Calculated properties

## NiMgSiO4 (No. 91)
r2SCAN+U (on a learned potential's structures, which DFT didn't relax again where its forces were small, with any size correction from that potential's own relaxations) results
remark: here with no correction for the supercell's size
Em(V_O) along the lowest-barrier path: 1.78 eV